Computed values

r2SCAN ΔSCF on r2SCAN+rVV10 geometries run on adsorbate-free Cu (111) facet, C atom (in C5H5; bonded to H and 2 C, and to Cu of the surface; one of 4 alike) of reacted MgCp2 (split into C5H5Mg (on Cu) and C5H5 (on Cu)), adsorbate coverage of 1.14 per nm² (remark: its lab check passed, but had no case like this; other products may be lower) finished: binding energy of the C 1s photoemission line (zero at the Fermi level, calibrated using one measured line) = 284.07 eV
r2SCAN ΔSCF on r2SCAN+rVV10 geometries run on amorphous SiO2 surface with OH at an areal density of 4.1 nm⁻², C atom (in a molecule with no bond to the surface; bonded to H, 2 C and Ru; one of 4 alike) of intact adsorbed tricarbonyl(1,3-cyclohexadiene)ruthenium, adsorbate coverage of 0.69 per nm² (remark: its lab check passed, but had no case like this; one small patch, and a learned potential made the glass; the surface is metastable, as it has a lower form) finished: binding energy Eb of the carbon 1s level with respect to the vacuum level of the surface without adsorbates (calibrated to one measured line) = 289.79 eV
r2SCAN ΔSCF on r2SCAN+rVV10 geometries run on adsorbate-free Ru (0001) facet, C atom (bonded to 3 H and C; one of 4 alike) of intact adsorbed SiH3(NiPr2), adsorbate coverage of 0.99 per nm² (remark: its lab check passed, but had no case like this; at best metastable, as a reacted form is lower) finished: binding energy of the C 1s photoemission line (zero at the Fermi level, calibrated using one measured line) = 284.15 eV
r2SCAN ΔSCF on r2SCAN+rVV10 geometries run on Ir(111)-(2×2) with 0.25 ML of O in fcc sites, C atom (bonded to 3 H and N; one of 8 alike) of intact adsorbed Sn(NMe2)4, adsorbate coverage of 0.98 per nm² (remark: its lab check passed, but had no case like this; partly dissociated, with a bond stretched by over 18%) finished: binding energy of the C 1s photoemission line (zero at the Fermi level, calibrated using one measured line) = 284.24 eV
HSE06 ΔSCF on r2SCAN+rVV10 geometries run on clean surface of InGaZnO4 in the amorphous phase, C atom (bonded to F and 2 C, and to Ga of the surface) of intact adsorbed hexafluorobutadiene, adsorbate coverage of 0.86 per nm² (remark: its lab check passed, but had no case like this; one small patch, and a learned potential made the glass; a bond of the surface opens) finished: binding energy Eb of the carbon 1s level with respect to the vacuum level of the surface without adsorbates (calibrated to one measured line) = 292.25 eV
PBEsol ΔSCF on r2SCAN+rVV10 geometries run on amorphous Al2O3 surface with F at an areal density of 7.2 atoms/nm², C atom (bonded to 3 H and Al; one of 2 alike) of intact adsorbed AlMe3, adsorbate coverage of 0.90 per nm² (remark: its lab check passed, but had no case like this; one small patch, and a learned potential made the glass; the surface is metastable, as it has a lower form; partly dissociated, with a bond stretched by over 18%; at best metastable, as a reacted form is lower; a bond of the surface opens) finished: binding energy Eb of the carbon 1s level with respect to the vacuum level of the surface without adsorbates (calibrated to one measured line) = 289.82 eV
PBEsol ΔSCF on r2SCAN+rVV10 geometries run on amorphous HfO2 surface with OH at an areal density of 6.7 nm⁻², C atom (bonded to 3 H and Ga; one of 3 alike) of intact adsorbed GaMe3, adsorbate coverage of 0.84 per nm² (remark: its lab check passed, but had no case like this; one small patch, and a learned potential made the glass) finished: binding energy Eb of the carbon 1s level with respect to the vacuum level of the surface without adsorbates (calibrated to one measured line) = 287.52 eV
RPBE ΔSCF on r2SCAN+rVV10 geometries run on Mo(110) slab with a p(2×1) array of O adatoms in threefold-coordinated hollows (½ monolayer), C atom (in C2H5Zn; bonded to 2 H, C and Zn) of reacted ZnEt2 (split into C2H5Zn (on Mo) and C2H5 (on Mo)), adsorbate coverage of 0.89 per nm² (remark: its lab check passed, but had no case like this; other products may be lower) finished: binding energy of the C 1s photoemission line (zero at the Fermi level, calibrated using one measured line) = 283.25 eV
PBEsol ΔSCF on r2SCAN+rVV10 geometries run on bare β-Si3N4(0001), C atom (in C5H7O2; bonded to O and 2 C, and to N of the surface; one of 2 alike) of reacted acetylacetone (enol) (split into C5H7O2 (on N and Si) and H (on N)), coverage 0.67 per nm² (remark: its lab check passed, but had no case like this; the surface is metastable, as it has a lower form; other products may be lower) finished: binding energy Eb of the carbon 1s level with respect to the vacuum level of the surface without adsorbates (calibrated to one measured line) = 293.19 eV
PBEsol ΔSCF on r2SCAN+rVV10 geometries run on bare NiAl(110), C atom (in C2H5; bonded to 3 H and C) of reacted GaEt3 (split into C4H10Ga (on Al and Ni) and C2H5 (on Al and Ni)), coverage 1.08 per nm² (remark: its lab check passed, but had no case like this; other products may be lower) finished: binding energy of the C 1s photoemission line (zero at the Fermi level, calibrated using one measured line) = 284.65 eV
RPBE ΔSCF on r2SCAN+rVV10 geometries run on bare NiSi(010), in the setting Pnma, whose b is the shortest axis, C atom (bonded to 3 H and N; one of 6 alike) of intact adsorbed SiH(NMe2)3, coverage 0.89 per nm² (remark: its lab check passed, but had no case like this; the thin slab distorts; the surface is metastable, as it has a lower form; at best metastable, as a reacted form is lower; the hole is probably overscreened in this small cell; a charge-transfer final state, so the main line may lie higher) finished: binding energy of the C 1s photoemission line (zero at the Fermi level, calibrated using one measured line) = 286.57 eV
HSE06 ΔSCF on r2SCAN+rVV10 geometries run on (2×1)-reconstructed Si(100) surface with each dimer atom capped by one H, C atom (in CH3In; bonded to 3 H and In) of reacted InMe3 (split into CH3In (on Si) and 2 × CH3 (on Si)), adsorbate coverage of 0.85 per nm² (remark: its lab check passed, but had no case like this; other products may be lower) finished: binding energy Eb of the carbon 1s level with respect to the vacuum level of the surface without adsorbates (calibrated to one measured line) = 288.34 eV
RPBE ΔSCF on r2SCAN+rVV10 geometries run on adsorbate-free W (110) facet, C atom (in C10H10Hf; bonded to H, 2 C and Hf; one of 7 alike) of reacted HfCp2Me2 (split into C10H10Hf (on W) and 2 × CH3 (on W)), adsorbate coverage of 0.88 per nm² (remark: its lab check passed, but had no case like this; other products may be lower) finished: binding energy of the C 1s photoemission line (zero at the Fermi level, calibrated using one measured line) = 284.64 eV
RPBE ΔSCF on r2SCAN+rVV10 geometries run on gaseous butanethiol (BuSH), C atom (bonded to 2 H, C and S), isolated molecule finished: C 1s ionization potential (IP, relative to vacuum, aligned to one experimental line) = 291.21 eV, C 1s XPS peak shift in binding energy, referenced to C with 4 bonded H neighbours in CH4 vapour = 0.37 eV
PBEsol ΔSCF on r2SCAN+rVV10 geometries run on Si0.5Ge0.5(100)-(2×1), with one H on each dimer atom, C atom (in C4H9O; bonded to 2 H, O and C) of reacted butanal (turned into C4H9O (with H from the slab, on Si)), coverage 0.82 per nm² (remark: one random arrangement of the alloy; other products may be lower) finished: binding energy Eb of the carbon 1s level with respect to the vacuum level of the surface without adsorbates (calibrated to one measured line) = 290.68 eV